First-principles data

hybrid DFT (HSE06) gives a V_Si defect in the near-interface region of SiO2-on-Si0.75Ge0.25(110) with Si0.75Ge0.25 pseudomorphically strained to Si (0.8 Å into the Si0.75Ge0.25 from interface 1, at a site bonded to 1 O + 3 Si) (remark: one site in one model; one charge is only metastable; includes a wider rearrangement of the stack; a charge may be bound only by the small cell; this method missed its lab check; includes rebonding) an ε_vert(+1→0) − E_VBM(Si0.75Ge0.25) of 0.42 eV, a Franck-Condon relaxation energy in charge state 0 after the vertical transition from +1 of 0.50 eV and a configuration-coordinate difference ΔQ between the +1 and 0 charge states of 11.6 amu^½ Å.